Simulation summary

1. Ge6Se7S5 (P1): PBEsol+D3(BJ) (remark: doubtful: it includes the strain energy of another functional's geometry) enthalpy of mixing ΔH_mix from the Fdd2 end members GeSe₂ and GeS₂ -2.075 meV per atom